DFT results

- H at the Σ7 (321)[-111] symmetric tilt grain boundary in bcc Mo, interstitial, 2.69 solute atoms per nm²: r2SCAN d_min(H-Mo) 1.93 angstrom, Q_Bader of solute H -0.50 e, segregation-induced normal expansion of the grain boundary, relative to the undecorated boundary 0.06 angstrom
- dissociative electron capture by gaseous Mo(CO)(NO) to form the Mo(CO)⁻ anion and neutral NO: B2GP-PLYP-D3(BJ)//ωB97X-D3(BJ) (remark: not checked against measurements; a ground state's spin is unsure; spin-contaminated) thermodynamic threshold energy at 0 K 2.06 eV